Computed values

Task: estimate the DFT-PBEsol result for sulfur solute at the Σ9 (221)[1-10] coincidence-site-lattice symmetric tilt boundary in bcc molybdenum (Γ = 1/0.89 atoms/nm²) (remark: the same calculation in r2SCAN missed its lab check).
Answer: solute segregation energy to the lowest-energy site from a substitutional site in bulk Mo (negative if bound) -2.39 eV